scalar-relativistic Hartree-Fock predicts that an isolated P⁰–Ge⁰ atom pair (head-on approach along the lowest potential curve found, at the stated c.m. energy) (remark: not checked against measurements) has a r_min(E = 1000 eV) of 0.4924 angstrom and a r_min(E = 3000 eV) of 0.3255 angstrom.

scalar-relativistic ωB97M-V gives an isolated pair of neutral Ne and Cs atoms (lowest electronic state found, head-on collision, by centre-of-mass energy) (remark: not checked against measurements) a r_min(E = 1 eV) of 2.280 angstrom, a r_min(E = 3 eV) of 1.982 angstrom, a r_min(E = 10 eV) of 1.633 angstrom, a r_min(E = 30 eV) of 1.298 angstrom, a r_min(E = 100 eV) of 0.989 angstrom and a r_min(E = 300 eV) of 0.755 angstrom.

scalar-relativistic ωB97M-V predicts that an isolated Cl⁰–Pd⁰ atom pair (head-on approach along the lowest potential curve found, at the stated c.m. energy) (remark: not checked against measurements) has a r_min(E = 1000 eV) of 0.561 angstrom and a r_min(E = 3000 eV) of 0.3837 angstrom.

scalar-relativistic r2SCAN gives an isolated pair of neutral Fe and Tc atoms (lowest electronic state found, head-on collision, by centre-of-mass energy) (remark: not checked against measurements; r2SCAN's free Tc atom has a configuration that isn't the lowest in CCSD(T)) a r_min(E = 1 eV) of 1.614 angstrom, a r_min(E = 3 eV) of 1.525 angstrom, a r_min(E = 10 eV) of 1.379 angstrom, a r_min(E = 30 eV) of 1.211 angstrom and a r_min(E = 100 eV) of 0.997 angstrom.